Simulation summary

With GGA-PBEsol, we obtain for chalcopyrite MgGeP2 a lowest zone-centre optic mode frequency (negative when imaginary) of 99.46 cm-1.
With PET-MAD-S 1.6 (machine-learned potential), we obtain for ordered Al0.4Sc0.6N (space group C2/m, #12) (remark: without LO-TO splitting) a highest phonon wavenumber at q = 0 (without LO–TO splitting) of 750 cm-1.
With DD-RSH-CAM, we obtain for ordered Sc0.5In0.5N (space group R-3m, #166) (under biaxial strain of +2.4% in the (0001) plane) a computed band gap of 2.82 eV.
With evGW0@r2SCAN, we obtain for Mg1 Se4 W1 (space group C2/c, #15) a computed band gap of 0.85 eV.
With LDA, we obtain for Bi1 Mg1 Rb1 (space group P4/nmm, #129) (under biaxial strain of -2.25% in the (110) plane) a lowest zone-centre optic mode frequency (negative when imaginary) of 52.02 cm-1.
With GGA-PBEsol, we obtain for ordered Cd0.5Zn0.5Se0.25Te0.75 (space group R3m, #160) a bulk elastic modulus of 46 GPa.
With GGA-PBEsol, we obtain for ordered Sn0.5Ge0.5 (space group P3m1, #156) (under biaxial strain of -0.75% in the (11-20) plane) a lowest zone-centre optic mode frequency (negative when imaginary) of 32.61 cm-1.
Calculations on Se6 Sn2 Ti1 (space group C2/m, #12) with HSE06+D3(BJ) yield a computed direct gap E_g,dir of 0.924 eV.
Calculations on Se4 Sn1 Te1 (space group C2/m, #12) with rVV10 yield a computed band gap of 0.00 eV.
Calculations on stannite-type Cu2CdSiTe4 with LDA (remark: doubtful: it includes the strain energy of another functional's geometry) yield a formation energy from the elements of -0.10 eV per atom.
With HISS, we obtain for ordered NbZr0.5Ti0.5S2Se2 (space group C2/m, #12) a computed band gap of 0.00 eV.
With r²SCAN, we obtain for Ga2 Hg1 S2 Se2 (space group C2, #5) (at 2 GPa) a computed direct gap E_g,dir of 1.716 eV.